Calculated properties

DFT-PBEsol run on orthorhombic ordered In₀.₅Al₀.₅P₀.₂₅As₀.₇₅ [Cmm2, No. 35], (001) plane strained biaxially by -3% finished: cell volume per atom = 23.9 A^3/atom
DFT (LDA) run on monoclinic TlSbF₄ [C2, No. 5] (remark: doubtful: it includes the strain energy of another functional's geometry) finished: enthalpy of formation = -2.29 eV/atom
DFT-HSE06 run on Rh2Al2Sn [P-3m1], on the lattice of Rh2In2Sn finished: calculated band gap E_g = 0.00 eV
DFT-PBEsol run on tetragonal Li₂MnCl₄ [I4̄, No. 82] finished: frequency of the lowest Γ-point optical mode (negative values denote imaginary frequencies) = 73.64 1/cm